First-principles data

- InP, In self-interstitial (In_{i}), energetically preferred configuration in each charge state: r²SCAN isotropic principal value of the elastic dipole (positive if it expands the crystal) (charge +3, Fermi level at the valence band top) 14.6 eV